Ti2GeO6 (P42/mnm), (001) surface, 8.8 Å film by LDA+U (remark: doubtful: it includes the strain energy of another functional's geometry) -> surface formation energy 2.36 J m-2